Computed values

At the M08-SO level, In₇Te₁₀ in #155 shows a theoretical largest gap near EF of 3.436 eV and a theoretical highest occupied to lowest unoccupied eigenvalue gap of 3.436 eV. According to TASK, BaMgLa2O5 in Immm has a theoretical largest gap near EF of 4.070 eV and a theoretical highest occupied to lowest unoccupied eigenvalue gap of 4.070 eV. At the SCAN0 level, Re incorporated on the Hf sublattice (Re_{Hf}) in orthorhombic-II HfO₂ (1 in 8) shows a theoretical largest gap near EF of 3.825 eV, a theoretical highest occupied to lowest unoccupied eigenvalue gap of 3.825 eV, a total magnetization of the cell of 3 μ_B and a maximum atom-resolved spin moment of 2.644 μ_B. In experiments on undoped HfO2 (monoclinic, P21/c), the band gap is 5.7 eV. According to r2SCAN, Co₃C₂Se₂O₁₀ in #12 has a theoretical largest gap near EF of 1.350 eV and a theoretical highest occupied to lowest unoccupied eigenvalue gap of 1.350 eV. According to LC-ωPBE, a neutral Ca vacancy (site 2 of 2) in Ca2AgO6I in R3 (30-atom cell) (remark: doubtful) has a theoretical largest gap near EF of 3.742 eV. According to PBEsol, Sr₄PSbI₂ in #10 has a theoretical largest gap near EF of 0.941 eV and a theoretical highest occupied to lowest unoccupied eigenvalue gap of 0.941 eV. According to HSE06, Bi substituting for Zr (site 1 of 2) in Zr3TiO8 in Cmmm (1 in 6) has a theoretical largest gap near EF of 2.012 eV and a theoretical highest occupied to lowest unoccupied eigenvalue gap of 0.000 eV. At the WC level, Sr incorporated on the Ba sublattice (Sr_{Ba}) in Ba₂H₃I in #164 (12.5% Sr) shows a theoretical largest gap near EF of 2.028 eV and a theoretical highest occupied to lowest unoccupied eigenvalue gap of 2.028 eV.